First-principles data

With r²SCAN, we obtain for beryllium selenide (F-43m, No. 216) (stretched along [110], otherwise unconstrained) a Be-Se bond length (most elongated bond of this type) under a tensile strain of 27.5% of 2.571 Å and a Be-Se bond length (most elongated bond of this type) under a tensile strain of 30% of 2.607 Å.